Computed values

Within PET-OMAD-S (machine-learned potential), HfZr3WC5 (#160) is found to have a lowest q = 0 optical phonon frequency ν_opt (minus sign if imaginary) of 87.42 cm^-1.
Sc4Ir7Co (#12) was studied in MACE-MPA-0 (machine-learned potential), where its lowest q = 0 optical phonon frequency ν_opt (minus sign if imaginary) equals 37.42 cm^-1.
Li3InN2 (#141) was studied in PET-OMat-S+D3(BJ) (machine-learned potential), where its lowest q = 0 optical phonon frequency ν_opt (minus sign if imaginary) equals -236.6 cm^-1.
Within MACE-MPA-0 (machine-learned potential), LiCu3In2 (P-6m2) is found to have a lowest q = 0 optical phonon frequency ν_opt (minus sign if imaginary) of 34.12 cm^-1.